Calculated properties

Compound & Case & Functional & Remark & Result \\
\hline
pristine (111) facet of Al & ordered monolayer of the phosphonic acid C10H6F17O3P (R-PO(OH)2 → RPO3H* + ½ H2, R = 1H,1H,2H,2H-perfluorodecyl) & BEEF-vdW on rev-vdW-DF2 geometries & not checked against measurements; a thicker slab binds a little more weakly; a small difference, which magnifies errors & ΔE$_{rxn}$ per additional molecule for a coverage change from 2.42 to 2.90 nm⁻² (exothermic if negative) -3.3 eV; ΔE$_{rxn}$ per additional molecule for a coverage change from 2.90 to 3.63 nm⁻² (exothermic if negative) -2.3 eV \\
(0001)-oriented alpha-quartz SiO$_{2}$ substrate with 9.7 geminal surface hydroxyls per nm² & ordered monolayer of the aminosilane C10H16F9NSi (O-H* + R-SiMe2(NMe2) → O-SiMe2R* + HNMe2, R = 1H,1H,2H,2H-perfluorohexyl) & rev-vdW-DF2 & not checked against measurements; a small difference, which magnifies errors & ΔE$_{rxn}$ per additional molecule for a coverage change from 1.95 to 2.44 nm⁻² (exothermic if negative) -0.7 eV; ΔE$_{rxn}$ per additional molecule for a coverage change from 2.44 to 3.25 nm⁻² (exothermic if negative) 1.5 eV \\